KAsS3 (space group Immm) / HSE06 hybrid DFT / calculated smallest direct gap 2.297 eV
Ag₂SiSeTe₂ (space group Cmc2₁), +0.8% biaxial strain in the (100) plane / HSE06 hybrid DFT / calculated smallest direct gap 1.383 eV